bare Mo(110), C atom (in C2H5S; bonded to 3 H and C) of the adsorbed product of the step EtSH → SEt* + H* (EtSH dissociates at a bond to H), coverage 0.89 per nm² by PBEsol ΔSCF on r2SCAN+rVV10 geometries (remark: its lab check passed, but had no case like this; the product may have lower forms) => C 1s core-electron binding energy (CEBE) from EF on a scale anchored to one measured line 285.09 eV
an isolated pair of neutral Ne and Tc atoms, lowest electronic state found, classical scattering by the repulsive part of the potential, by centre-of-mass energy by scalar-relativistic ωB97M-V (remark: not checked against measurements) => σMT(E = 100 eV) 3.12 Å², σMT(E = 300 eV) 1.78 Å², σMT(E = 1000 eV) 0.908 Å², σMT(E = 3000 eV) 0.424 Å²
molecule of C7H6O2 in an aqueous environment, singlet, protonated at carboxyl O; ligand, in any protonation state: benzoate by B3LYP-D4/C-PCM with 12 explicit outer waters => average number of HBs donated to the outer solvating waters 1, average number of HBs accepted from the outer solvating waters 1.7
gas-phase reaction TaF4(OEt) → TaHF4 + MeCHO by PBE0-D3(BJ) => imaginary frequency of the transition state (absolute value) 147 1/cm, breaking C-H bond length in the transition state 2.151 Å, breaking Ta-O bond length in the transition state 2.213 Å, forming Ta-H bond length in the transition state 1.816 Å
reaction Mo(N(CH3)2)2* + H* → Mo(N(CH3)2)* + HN(CH3)2* on Mo/N-terminated β-Mo2N(001) by harmonic transition-state theory on r2SCAN+rVV10//rev-vdW-DF2 (remark: the same calculation in rev-vdW-DF2 missed its lab check on barriers; the saddle is only one stage's, and another may be higher; DFT didn't follow the whole path) => log10 of the forward rate coefficient in s⁻¹ per surface site at 200 °C, for unit coverages of the reactants -5.3, log10 of the forward rate coefficient in s⁻¹ per surface site at 300 °C, for unit coverages of the reactants -2.1, log10 of the forward rate coefficient in s⁻¹ per surface site at 400 °C, for unit coverages of the reactants 0.2, log10(k_rev/s⁻¹) at 300 °C, per site at unit coverages 8.5
conversion of surface-bound Al(CH3)3 and RhCl(PF3)2 into surface-bound Al(CH3)3Cl and Rh(PF3)2 on Rh(211) by RPBE//rev-vdW-DF2 (remark: this method puts whole depositions too far uphill; a bond is so stretched that an adsorbate may be little more than its pieces; a pose with a barely broken bond is lower) => ΔEr (each adsorbed species calculated separately) 0.05 eV
Si(110), with one H on each top Si atom versus amorphous SiO2 with 4.1 OH per nm², initial uptake of GeH4 with no inhibitor, precursor pressure of 10 Pa by transition-state theory on optB88-vdW//r2SCAN+rVV10 (no better than guessing on published processes) (remark: r2SCAN+rVV10 missed its lab check on sticking probabilities; first steps on ideal surfaces, not a film's selectivity; one patch of a glass that a learned potential made; the reference surface relaxed to a lower form; the slab has a lower form; this approach missed its lab check on selectivity; uptake on H-terminated Si(110) may be too high) => log10 of the uptake rate on H-terminated Si(110) over that on SiO2 (400 °C) -4.9, log10 of the uptake rate on H-terminated Si(110) over that on SiO2 (500 °C) -4.1, log10 of the uptake rate on H-terminated Si(110) over that on SiO2 (600 °C) -3.5
a-InGaZnO4 (cooling rate 3 K/ps), O atom (bonded to 1 In and 2 Ga; 3.04 Å from the defect) at an O vacancy holding one H (charge +1; as H on metal; the missing O was bonded to 1 In, 1 Ga and 1 Zn; nearest metals In at 1.7 Å, Ga at 2.1 Å, Zn at 2.2 Å, Zn at 2.8 Å and Ga at 3.0 Å) by DFT-r2SCAN (remark: not checked against measurements; a learned potential made the glass; without the cell's charged background, about 0.2 eV higher per unit of positive charge; with the core hole its sign may differ) => initial-state O 1s core-level binding energy shift relative to the O average in the defect-free film 0.33 eV, initial-state O 1s core-level binding energy shift relative to the same atom in the defect-free structure 0.08 eV
amorphous multicomponent oxide with In, Ga and Zn cations in a mole ratio of 1:1:2, Zn atom (neighbours O at 1.90, 1.92, 2.00 and 2.06 Å; nearest metal Zn at 2.76 Å; 4.83 Å from the defect) at an O vacancy (charge +1; the missing O was bonded to 1 In, 1 Ga and 2 Zn; nearest metals In at 1.8 Å, Zn at 2.4 Å, Zn at 2.4 Å, Ga at 2.7 Å and Zn at 3.4 Å) by DFT-r2SCAN (remark: a learned potential made the glass; this form is never the stable one in HSE06) => atomic s spin population ρs in the PAW sphere 0.002 electrons, p spin population ρp inside the atom's PAW sphere 0.002 electrons, d component of the site-projected spin magnetisation (PAW sphere) 0.002 electrons
amorphous multicomponent oxide with In, Ga and Zn cations in a mole ratio of 3:1:1, Zn atom (bonded to 3 O; to 4 O without the defect; 3.14 Å from the defect) at interstitial H (charge -1; as a hydroxyl; nearest metals In at 2.7 Å, In at 2.8 Å, In at 2.9 Å, In at 3.0 Å and Zn at 3.1 Å) by LAK on r2SCAN geometries (remark: such values missed their lab check; a learned potential made the glass; metals trap two of the electrons, and in HSE06 such forms are almost never as stable as charge +1; includes a lasting rearrangement of the glass) => zinc-67 quadrupolar coupling C_Q 28.3 MHz
host Hf-O bond close to the interface of an amorphous HfO2 film on amorphous InGa3Zn2O8, 1.6 Å into the amorphous HfO2 from interface 2, total charge 0, reaction: Hf-O + HF → Hf-F + H-O by DFT-HSE06 (remark: one path at one site in one model; not checked against measurements) => final-state energy, EFS, with the bare neutral site and HF in the gas phase as the energy zero -0.21 eV
α-alumina, vacancy–vacancy complex (Va_O–Va_O), charge -1, spin 1/2, about Ci symmetry, nucleus: Al with 6 O at 1.84 to 1.98 Å, 5.52 Å from the atom with the most spin, mean of 2 alike by PBEsol on HSE06 geometries => ²⁷Al quadrupolar coupling constant 2.44 MHz, Voronoi spin population of the atom 0.004 electrons